First-principles data

## La5PPb3 (P6_3/mcm, #193), electron transport
HSE06 with spin–orbit coupling results
absolute Seebeck coefficient S(T = 600 K) at doping level N = 1e+18 cm⁻³: -31 μV K⁻¹
absolute Seebeck coefficient S(T = 600 K) at doping level N = 1e+19 cm⁻³: -35 μV K⁻¹
absolute Seebeck coefficient S(T = 600 K) at doping level N = 1e+20 cm⁻³: -70 μV K⁻¹
absolute Seebeck coefficient S(T = 600 K) at doping level N = 1e+21 cm⁻³: -72 μV K⁻¹

## CuAuTeSe3 (P21/m), holes
r²SCAN with spin–orbit coupling results
remark: The undoped crystal's own electrons and holes change the coefficient by 10 μV/K or more up to 10¹⁹ per cm³ at 300 K, up to 10²⁰ at 600 K and up to 10²⁰ at 900 K, and the second set's often at heavier doping and lower temperature too. Those values, of which some even have their sign reversed, hang on the gap, and on giving electrons and holes the same relaxation time. r2SCAN usually makes a gap too narrow. HSE06 gives these bands a gap of 0.37 eV
absolute Seebeck coefficient S(T = 600 K) at doping level N = 1e+18 cm⁻³: -9 μV K⁻¹
absolute Seebeck coefficient S(T = 600 K) at doping level N = 1e+19 cm⁻³: 26 μV K⁻¹
absolute Seebeck coefficient S(T = 600 K) at doping level N = 1e+20 cm⁻³: 138 μV K⁻¹
absolute Seebeck coefficient S(T = 600 K) at doping level N = 1e+21 cm⁻³: 76 μV K⁻¹

## CdSb4Sn2Zn (I-4, #82), hole-type charge carriers
r²SCAN with spin–orbit coupling results
remark: The undoped crystal's own electrons and holes change the coefficient by 10 μV/K or more up to 10¹⁹ per cm³ at 300 K, up to 10¹⁹ at 600 K and up to 10²⁰ at 900 K, and the second set's often at heavier doping and lower temperature too. Those values, of which some even have their sign reversed, hang on the gap, and on giving electrons and holes the same relaxation time. r2SCAN usually makes a gap too narrow
absolute Seebeck coefficient S(T = 600 K) at doping level N = 1e+18 cm⁻³: -77 μV K⁻¹
absolute Seebeck coefficient S(T = 600 K) at doping level N = 1e+19 cm⁻³: 79 μV K⁻¹
absolute Seebeck coefficient S(T = 600 K) at doping level N = 1e+20 cm⁻³: 128 μV K⁻¹

## Ca2Nb2O7 (Cmc21), holes
r²SCAN with spin–orbit coupling results
absolute Seebeck coefficient S(T = 600 K) at doping level N = 1e+18 cm⁻³: 747 μV K⁻¹
absolute Seebeck coefficient S(T = 600 K) at doping level N = 1e+19 cm⁻³: 549 μV K⁻¹
absolute Seebeck coefficient S(T = 600 K) at doping level N = 1e+20 cm⁻³: 351 μV K⁻¹
absolute Seebeck coefficient S(T = 600 K) at doping level N = 1e+21 cm⁻³: 158 μV K⁻¹

## AlS5ScSr2 (Cmc2_1, #36), electron transport
r²SCAN with spin–orbit coupling results
absolute Seebeck coefficient S(T = 600 K) at doping level N = 1e+18 cm⁻³: -567 μV K⁻¹
absolute Seebeck coefficient S(T = 600 K) at doping level N = 1e+19 cm⁻³: -370 μV K⁻¹
absolute Seebeck coefficient S(T = 600 K) at doping level N = 1e+20 cm⁻³: -183 μV K⁻¹
absolute Seebeck coefficient S(T = 600 K) at doping level N = 1e+21 cm⁻³: -37 μV K⁻¹

## cubic perovskite O3PbZr, hole-type charge carriers
r²SCAN with spin–orbit coupling results
absolute Seebeck coefficient S(T = 600 K) at doping level N = 1e+18 cm⁻³: 824 μV K⁻¹
absolute Seebeck coefficient S(T = 600 K) at doping level N = 1e+19 cm⁻³: 625 μV K⁻¹
absolute Seebeck coefficient S(T = 600 K) at doping level N = 1e+20 cm⁻³: 427 μV K⁻¹
absolute Seebeck coefficient S(T = 600 K) at doping level N = 1e+21 cm⁻³: 230 μV K⁻¹

## BaFS (C2/m, #12), hole-type charge carriers
HSE06 with spin–orbit coupling results
absolute Seebeck coefficient S(T = 600 K) at doping level N = 1e+18 cm⁻³: 783 μV K⁻¹
absolute Seebeck coefficient S(T = 600 K) at doping level N = 1e+19 cm⁻³: 584 μV K⁻¹
absolute Seebeck coefficient S(T = 600 K) at doping level N = 1e+20 cm⁻³: 385 μV K⁻¹
absolute Seebeck coefficient S(T = 600 K) at doping level N = 1e+21 cm⁻³: 183 μV K⁻¹

## B6O12SeZn4 (I-43m, #217), electron transport
r²SCAN with spin–orbit coupling results
absolute Seebeck coefficient S(T = 600 K) at doping level N = 1e+18 cm⁻³: -489 μV K⁻¹
absolute Seebeck coefficient S(T = 600 K) at doping level N = 1e+19 cm⁻³: -294 μV K⁻¹
absolute Seebeck coefficient S(T = 600 K) at doping level N = 1e+20 cm⁻³: -122 μV K⁻¹

## Cs2F6Si (Fm-3m, #225), hole-type charge carriers
HSE06 with spin–orbit coupling results
remark: The holes are so heavy that they may hop rather than move in bands, which the calculation assumes
absolute Seebeck coefficient S(T = 600 K) at doping level N = 1e+18 cm⁻³: 897 μV K⁻¹
absolute Seebeck coefficient S(T = 600 K) at doping level N = 1e+19 cm⁻³: 701 μV K⁻¹
absolute Seebeck coefficient S(T = 600 K) at doping level N = 1e+20 cm⁻³: 503 μV K⁻¹
absolute Seebeck coefficient S(T = 600 K) at doping level N = 1e+21 cm⁻³: 303 μV K⁻¹

## AlNOZn (Pmc2_1, #26), electron transport
HSE06 with spin–orbit coupling results
absolute Seebeck coefficient S(T = 600 K) at doping level N = 1e+18 cm⁻³: -424 μV K⁻¹
absolute Seebeck coefficient S(T = 600 K) at doping level N = 1e+19 cm⁻³: -231 μV K⁻¹
absolute Seebeck coefficient S(T = 600 K) at doping level N = 1e+20 cm⁻³: -80 μV K⁻¹

## RbNaMgP2O7 (Cmc21), holes
r²SCAN with spin–orbit coupling results
absolute Seebeck coefficient S(T = 600 K) at doping level N = 1e+18 cm⁻³: 778 μV K⁻¹
absolute Seebeck coefficient S(T = 600 K) at doping level N = 1e+19 cm⁻³: 580 μV K⁻¹
absolute Seebeck coefficient S(T = 600 K) at doping level N = 1e+20 cm⁻³: 381 μV K⁻¹
absolute Seebeck coefficient S(T = 600 K) at doping level N = 1e+21 cm⁻³: 177 μV K⁻¹

## ordered Ba3As0.5P1.5 (R3, #146), hole-type charge carriers
HSE06 with spin–orbit coupling results
absolute Seebeck coefficient S(T = 600 K) at doping level N = 1e+18 cm⁻³: 763 μV K⁻¹
absolute Seebeck coefficient S(T = 600 K) at doping level N = 1e+19 cm⁻³: 565 μV K⁻¹
absolute Seebeck coefficient S(T = 600 K) at doping level N = 1e+20 cm⁻³: 367 μV K⁻¹
absolute Seebeck coefficient S(T = 600 K) at doping level N = 1e+21 cm⁻³: 173 μV K⁻¹

## AgCuS (Pnma), electrons
HSE06 with spin–orbit coupling results
absolute Seebeck coefficient S(T = 600 K) at doping level N = 1e+18 cm⁻³: -566 μV K⁻¹
absolute Seebeck coefficient S(T = 600 K) at doping level N = 1e+19 cm⁻³: -371 μV K⁻¹
absolute Seebeck coefficient S(T = 600 K) at doping level N = 1e+20 cm⁻³: -206 μV K⁻¹
absolute Seebeck coefficient S(T = 600 K) at doping level N = 1e+21 cm⁻³: -108 μV K⁻¹

## CuAsS2 (Pnma), holes
r²SCAN with spin–orbit coupling results
remark: The undoped crystal's own electrons and holes change the coefficient by 10 μV/K or more up to 10¹⁹ per cm³ at 600 K and up to 10²⁰ at 900 K, and the second set's often at heavier doping and lower temperature too. Those values, of which some even have their sign reversed, hang on the gap, and on giving electrons and holes the same relaxation time. r2SCAN usually makes a gap too narrow. HSE06 gives these bands a gap of 1.15 eV
absolute Seebeck coefficient S(T = 600 K) at doping level N = 1e+18 cm⁻³: -157 μV K⁻¹
absolute Seebeck coefficient S(T = 600 K) at doping level N = 1e+19 cm⁻³: 340 μV K⁻¹
absolute Seebeck coefficient S(T = 600 K) at doping level N = 1e+20 cm⁻³: 255 μV K⁻¹
absolute Seebeck coefficient S(T = 600 K) at doping level N = 1e+21 cm⁻³: 131 μV K⁻¹

## PdSe2 (C2/c, #15), electron transport
r²SCAN with spin–orbit coupling results
remark: The undoped crystal's own electrons and holes change the coefficient by 10 μV/K or more up to 10¹⁹ per cm³ at 300 K, up to 10²⁰ at 600 K and up to 10²⁰ at 900 K, and the second set's often at heavier doping and lower temperature too. Those values hang on the gap, and on giving electrons and holes the same relaxation time. r2SCAN usually makes a gap too narrow. HSE06 gives these bands a gap of 0.71 eV
absolute Seebeck coefficient S(T = 600 K) at doping level N = 1e+18 cm⁻³: -95 μV K⁻¹
absolute Seebeck coefficient S(T = 600 K) at doping level N = 1e+19 cm⁻³: -119 μV K⁻¹
absolute Seebeck coefficient S(T = 600 K) at doping level N = 1e+20 cm⁻³: -176 μV K⁻¹
absolute Seebeck coefficient S(T = 600 K) at doping level N = 1e+21 cm⁻³: -68 μV K⁻¹

## Ba3SSe2 (Immm, #71), hole-type charge carriers
r²SCAN with spin–orbit coupling results
absolute Seebeck coefficient S(T = 600 K) at doping level N = 1e+18 cm⁻³: 692 μV K⁻¹
absolute Seebeck coefficient S(T = 600 K) at doping level N = 1e+19 cm⁻³: 495 μV K⁻¹
absolute Seebeck coefficient S(T = 600 K) at doping level N = 1e+20 cm⁻³: 304 μV K⁻¹
absolute Seebeck coefficient S(T = 600 K) at doping level N = 1e+21 cm⁻³: 140 μV K⁻¹

## velikite (Cu2HgS4Sn), hole-type charge carriers
r²SCAN with spin–orbit coupling results
remark: The undoped crystal's own electrons and holes change the coefficient by 10 μV/K or more up to 10¹⁹ per cm³ at 300 K, up to 10²⁰ at 600 K and up to 10²⁰ at 900 K, and the second set's often at heavier doping and lower temperature too. Those values, of which some even have their sign reversed, hang on the gap, and on giving electrons and holes the same relaxation time. r2SCAN usually makes a gap too narrow. HSE06 gives these bands a gap of 0.70 eV
absolute Seebeck coefficient S(T = 600 K) at doping level N = 1e+18 cm⁻³: -46 μV K⁻¹
absolute Seebeck coefficient S(T = 600 K) at doping level N = 1e+19 cm⁻³: 13 μV K⁻¹
absolute Seebeck coefficient S(T = 600 K) at doping level N = 1e+20 cm⁻³: 236 μV K⁻¹
absolute Seebeck coefficient S(T = 600 K) at doping level N = 1e+21 cm⁻³: 126 μV K⁻¹

## Cu2ZnSiSe2S2 (C2), electrons
HSE06 with spin–orbit coupling results
absolute Seebeck coefficient S(T = 600 K) at doping level N = 1e+18 cm⁻³: -381 μV K⁻¹
absolute Seebeck coefficient S(T = 600 K) at doping level N = 1e+19 cm⁻³: -195 μV K⁻¹
absolute Seebeck coefficient S(T = 600 K) at doping level N = 1e+20 cm⁻³: -90 μV K⁻¹

## CaF6Mg2 (C2/m, #12), hole-type charge carriers
r²SCAN with spin–orbit coupling results
remark: The holes are so heavy that they may hop rather than move in bands, which the calculation assumes
absolute Seebeck coefficient S(T = 600 K) at doping level N = 1e+18 cm⁻³: 906 μV K⁻¹
absolute Seebeck coefficient S(T = 600 K) at doping level N = 1e+19 cm⁻³: 708 μV K⁻¹
absolute Seebeck coefficient S(T = 600 K) at doping level N = 1e+20 cm⁻³: 509 μV K⁻¹
absolute Seebeck coefficient S(T = 600 K) at doping level N = 1e+21 cm⁻³: 311 μV K⁻¹

## 3R β-CCuNS, hole-type charge carriers
HSE06 with spin–orbit coupling results
absolute Seebeck coefficient S(T = 600 K) at doping level N = 1e+18 cm⁻³: 633 μV K⁻¹
absolute Seebeck coefficient S(T = 600 K) at doping level N = 1e+19 cm⁻³: 435 μV K⁻¹
absolute Seebeck coefficient S(T = 600 K) at doping level N = 1e+20 cm⁻³: 242 μV K⁻¹
absolute Seebeck coefficient S(T = 600 K) at doping level N = 1e+21 cm⁻³: 85 μV K⁻¹

## Sr2ZnMoO6 (Fm-3m), electrons
r²SCAN with spin–orbit coupling results
absolute Seebeck coefficient S(T = 600 K) at doping level N = 1e+18 cm⁻³: -772 μV K⁻¹
absolute Seebeck coefficient S(T = 600 K) at doping level N = 1e+19 cm⁻³: -574 μV K⁻¹
absolute Seebeck coefficient S(T = 600 K) at doping level N = 1e+20 cm⁻³: -376 μV K⁻¹
absolute Seebeck coefficient S(T = 600 K) at doping level N = 1e+21 cm⁻³: -186 μV K⁻¹

## ordered Mg0.2Cd0.8O (I-4, #82), hole-type charge carriers
r²SCAN with spin–orbit coupling results
remark: The undoped crystal's own electrons and holes change the coefficient by 10 μV/K or more up to 10¹⁸ per cm³ at 600 K and up to 10¹⁹ at 900 K, and the second set's often at heavier doping and lower temperature too. Those values, of which some even have their sign reversed, hang on the gap, and on giving electrons and holes the same relaxation time. r2SCAN usually makes a gap too narrow. HSE06 gives these bands a gap of 1.62 eV
absolute Seebeck coefficient S(T = 600 K) at doping level N = 1e+18 cm⁻³: 624 μV K⁻¹
absolute Seebeck coefficient S(T = 600 K) at doping level N = 1e+19 cm⁻³: 593 μV K⁻¹
absolute Seebeck coefficient S(T = 600 K) at doping level N = 1e+20 cm⁻³: 398 μV K⁻¹
absolute Seebeck coefficient S(T = 600 K) at doping level N = 1e+21 cm⁻³: 207 μV K⁻¹

## paraelectric SbSI (Pnma), holes
HSE06 with spin–orbit coupling results
absolute Seebeck coefficient S(T = 600 K) at doping level N = 1e+18 cm⁻³: 709 μV K⁻¹
absolute Seebeck coefficient S(T = 600 K) at doping level N = 1e+19 cm⁻³: 510 μV K⁻¹
absolute Seebeck coefficient S(T = 600 K) at doping level N = 1e+20 cm⁻³: 315 μV K⁻¹
absolute Seebeck coefficient S(T = 600 K) at doping level N = 1e+21 cm⁻³: 142 μV K⁻¹

## AgBiCl2S (Cmcm, #63), electron transport
HSE06 with spin–orbit coupling results
absolute Seebeck coefficient S(T = 600 K) at doping level N = 1e+18 cm⁻³: -580 μV K⁻¹
absolute Seebeck coefficient S(T = 600 K) at doping level N = 1e+19 cm⁻³: -382 μV K⁻¹
absolute Seebeck coefficient S(T = 600 K) at doping level N = 1e+20 cm⁻³: -192 μV K⁻¹
absolute Seebeck coefficient S(T = 600 K) at doping level N = 1e+21 cm⁻³: -50 μV K⁻¹

## LiSbZn (F-43m, #216), hole-type charge carriers
HSE06 with spin–orbit coupling results
absolute Seebeck coefficient S(T = 600 K) at doping level N = 1e+18 cm⁻³: 478 μV K⁻¹
absolute Seebeck coefficient S(T = 600 K) at doping level N = 1e+19 cm⁻³: 285 μV K⁻¹
absolute Seebeck coefficient S(T = 600 K) at doping level N = 1e+20 cm⁻³: 123 μV K⁻¹

## FO4PSn (Pnma, #62), electron transport
HSE06 with spin–orbit coupling results
absolute Seebeck coefficient S(T = 600 K) at doping level N = 1e+18 cm⁻³: -490 μV K⁻¹
absolute Seebeck coefficient S(T = 600 K) at doping level N = 1e+19 cm⁻³: -295 μV K⁻¹
absolute Seebeck coefficient S(T = 600 K) at doping level N = 1e+20 cm⁻³: -122 μV K⁻¹

## Ag2SeSiTe2 (Cmc2_1, #36), electron transport
r²SCAN with spin–orbit coupling results
remark: The undoped crystal's own electrons and holes change the coefficient by 10 μV/K or more up to 10¹⁸ per cm³ at 900 K, and the second set's often at heavier doping and lower temperature too. Those values hang on the gap, and on giving electrons and holes the same relaxation time. r2SCAN usually makes a gap too narrow. HSE06 gives these bands a gap of 1.03 eV
absolute Seebeck coefficient S(T = 600 K) at doping level N = 1e+18 cm⁻³: -388 μV K⁻¹
absolute Seebeck coefficient S(T = 600 K) at doping level N = 1e+19 cm⁻³: -217 μV K⁻¹
absolute Seebeck coefficient S(T = 600 K) at doping level N = 1e+20 cm⁻³: -137 μV K⁻¹
absolute Seebeck coefficient S(T = 600 K) at doping level N = 1e+21 cm⁻³: -78 μV K⁻¹

## Cu2In2S3Se (C2, #5), hole-type charge carriers
r²SCAN with spin–orbit coupling results
remark: The undoped crystal's own electrons and holes change the coefficient by 10 μV/K or more up to 10¹⁹ per cm³ at 600 K and up to 10²⁰ at 900 K, and the second set's often at heavier doping and lower temperature too. Those values, of which some even have their sign reversed, hang on the gap, and on giving electrons and holes the same relaxation time. r2SCAN usually makes a gap too narrow. HSE06 gives these bands a gap of 1.09 eV
absolute Seebeck coefficient S(T = 600 K) at doping level N = 1e+18 cm⁻³: -110 μV K⁻¹
absolute Seebeck coefficient S(T = 600 K) at doping level N = 1e+19 cm⁻³: 392 μV K⁻¹
absolute Seebeck coefficient S(T = 600 K) at doping level N = 1e+20 cm⁻³: 305 μV K⁻¹
absolute Seebeck coefficient S(T = 600 K) at doping level N = 1e+21 cm⁻³: 136 μV K⁻¹

## Mo2O11Sb2 (R-3m, #166), hole-type charge carriers
HSE06 with spin–orbit coupling results
absolute Seebeck coefficient S(T = 600 K) at doping level N = 1e+18 cm⁻³: 818 μV K⁻¹
absolute Seebeck coefficient S(T = 600 K) at doping level N = 1e+19 cm⁻³: 619 μV K⁻¹
absolute Seebeck coefficient S(T = 600 K) at doping level N = 1e+20 cm⁻³: 422 μV K⁻¹
absolute Seebeck coefficient S(T = 600 K) at doping level N = 1e+21 cm⁻³: 227 μV K⁻¹

## SrTi4(PO4)6 (R-3), holes
r²SCAN with spin–orbit coupling results
remark: The holes are so heavy that they may hop rather than move in bands, which the calculation assumes
absolute Seebeck coefficient S(T = 600 K) at doping level N = 1e+18 cm⁻³: 815 μV K⁻¹
absolute Seebeck coefficient S(T = 600 K) at doping level N = 1e+19 cm⁻³: 616 μV K⁻¹
absolute Seebeck coefficient S(T = 600 K) at doping level N = 1e+20 cm⁻³: 418 μV K⁻¹
absolute Seebeck coefficient S(T = 600 K) at doping level N = 1e+21 cm⁻³: 216 μV K⁻¹

## Ba5PtSe4 (I4/mmm, #139), hole-type charge carriers
r²SCAN with spin–orbit coupling results
remark: The undoped crystal's own electrons and holes change the coefficient by 10 μV/K or more up to 10¹⁸ per cm³ at 900 K, and the second set's often at heavier doping and lower temperature too. Those values hang on the gap, and on giving electrons and holes the same relaxation time. r2SCAN usually makes a gap too narrow. HSE06 gives these bands a gap of 1.75 eV
absolute Seebeck coefficient S(T = 600 K) at doping level N = 1e+18 cm⁻³: 724 μV K⁻¹
absolute Seebeck coefficient S(T = 600 K) at doping level N = 1e+19 cm⁻³: 526 μV K⁻¹
absolute Seebeck coefficient S(T = 600 K) at doping level N = 1e+20 cm⁻³: 331 μV K⁻¹
absolute Seebeck coefficient S(T = 600 K) at doping level N = 1e+21 cm⁻³: 157 μV K⁻¹

## CuNaS3Ti (Pnma, #62), hole-type charge carriers
HSE06 with spin–orbit coupling results
absolute Seebeck coefficient S(T = 600 K) at doping level N = 1e+18 cm⁻³: 628 μV K⁻¹
absolute Seebeck coefficient S(T = 600 K) at doping level N = 1e+19 cm⁻³: 430 μV K⁻¹
absolute Seebeck coefficient S(T = 600 K) at doping level N = 1e+20 cm⁻³: 234 μV K⁻¹
absolute Seebeck coefficient S(T = 600 K) at doping level N = 1e+21 cm⁻³: 61 μV K⁻¹